First-principles data

With HSE06, we obtain for Ga-doped wurtzite Al₀.₈₃Sc₀.₁₇N with Ga on 16.7% of cation sites (stress-free, one quasi-random Al32Sc8Ga8N48 cell) (remark: the same calculation in r2SCAN+rVV10 missed its lab check) an electromechanical coupling coefficient k_t² of 10.0 %.

With PBEsol, we obtain for tetragonal (P42/nmc) HfO₂ co-doped with 6.25 at.% Y and 6.25 at.% Nb (cation basis) (clamped to the polar phase's (001) plane at 0% biaxial strain, in its own lowest orientation, one quasi-random Hf28Y2Nb2O64 cell) (remark: not checked against measurements; the tetragonal cell is distorted, and is tetragonal only on average) a shortest axis of the pseudocubic unit cell of 5.029 Å, a middle pseudocubic lattice parameter of 5.066 Å and a longest pseudocubic lattice parameter of 5.236 Å.

With PBE0-D3(BJ)//ωB97X-D3(BJ), we obtain for the EI fragmentation Zn(SH)₂ + e⁻ → [SH]⁺ + Zn(SH) + 2e⁻ (gas phase) (remark: not checked against measurements) a thermodynamic energy threshold E_thr at 0 K of 13.87 eV.

With transition-state theory on HSE06-D3(BJ)//r2SCAN+rVV10, we obtain for the reaction OH* + aniline → NHPh* + H2O (surface group's replacement) on amorphous SiO₂ with 4.1 OH/nm² (1.45 nm² cell) (remark: not checked against measurements; a higher saddle may lie on the way; one patch of a glass that a learned potential made) a log10 k_ads→TS (k in s⁻¹) at 100 °C of -8.4, a log10 k_ads→TS (k in s⁻¹) at 200 °C of -4.1, a log10 k_ads→TS (k in s⁻¹) at 300 °C of -1.3 and a log10 k_ads→TS (k in s⁻¹) at 400 °C of 0.7.

Calculations on the first transition state in the aqueous cleavage of the Si-O bond of Si(CH3)(OH)2-OSi(OH)3 (a cluster model of a low-k organosilicate) by HF2⁻ (3 further explicit waters, etchant at 1 mol/L, associative path; at this point: Si-F forms and H transfer) with B3LYP-D4/C-PCM yield an internuclear distance of the scissile Si–O bond to the leaving group of 1.652 Å, a magnitude of the imaginary wavenumber of 149 cm⁻¹, an incipient Si–F bond length of 2.135 Å and an angle between the forming bond and the leaving-group bond of 85 degrees.

With r2SCAN+rVV10, we obtain for the (112̄0)-plane 180° domain wall of wz-ZnSe (the armchair inversion boundary, at -3% biaxial strain across the polar axis) (remark: not checked against measurements; small changes of the gap are unreliable) a calculated band gap (of a single domain, on the supercell's k-mesh) of 1.89 eV, a calculated band gap (with the walls, on the supercell's k-mesh) of 1.96 eV, a VBM shift relative to a single domain of 0.00 eV and a conduction band offset relative to a single domain of 0.07 eV.

With ωB97M-V//ωB97X-D3(BJ), we obtain for the gas-phase dissociation MoO2Cl2(NHMe2) → MoO2Cl(NHMe2) + Cl (remark: not checked against measurements) a bond dissociation energy D_0 of 3.23 eV.

Calculations on As substituting for Sn in free-standing monolayer 1T-SnS₂ with rev-vdW-DF2 (remark: such values missed their lab check) yield an acceptor level (0/-) above E_v of 0.96 eV, an acceptor level (0/-) below E_c of 0.53 eV and an ε(0/-1) − E_vac of -5.99 eV.

With scalar-relativistic r2SCAN, we obtain for a single gas-phase pair of neutral Cr and Pd atoms (lowest electronic state found, spin-unrestricted) a net number of unpaired spins at a separation of 1.3 Å of 2, a net number of unpaired spins at a separation of 1.4 Å of 4, a net number of unpaired spins at a separation of 1.5 Å of 4, a net number of unpaired spins at a separation of 1.6 Å of 4 and a net number of unpaired spins at a separation of 1.8 Å of 4.

Calculations on Si(100)-(2×1), with one H on each dimer atom, after replacing 0.8 H per nm² by Cl (1.18 nm² cell) with r2SCAN+rVV10 yield a mean net atomic charge (Bader) before modification, surface Si that gains 1 added Cl neighbours of 0.68 e, a Q_Bader (mean, after modification) of surface Si bonded to 1 added Cl of 0.61 e, an avg. Si-Si back bond length, surface before modification, intact bonds, surface Si with 1 added Cl of 2.373 Å and an average backbond length to Si after the modification for surface Si bound to 1 of the added Cl (intact backbonds only) of 2.373 Å.

Calculations on Pt(MeCp)Me3 adsorbed on bare anatase TiO2(101) (coverage 0.86 per nm², intact) with r2SCAN+rVV10 yield a shortest bond from adsorbate C to surface Ti of 2.96 Å, a maximum adsorption-induced Pt–C bond length change of -0.025 Å and a largest change in carbon-carbon bond length on adsorption of 0.012 Å.

Calculations on Cd substituting for In (CdIn) in InP (charge -1, no free-carrier scattering, 1e20 defects/cm³) with PBEsol (partly with r2SCAN force constants) + T-matrix and Boltzmann transport (remark: the same calculation in r2SCAN missed its lab check on dopants that give free carriers; the defect's scattering is probably a little low) yield a lattice thermal conductivity (LTC) at T = 200 K of 59.6 W/mK, a lattice thermal conductivity (LTC) at T = 400 K of 27.3 W/mK and a lattice thermal conductivity (LTC) at T = 600 K of 16.2 W/mK.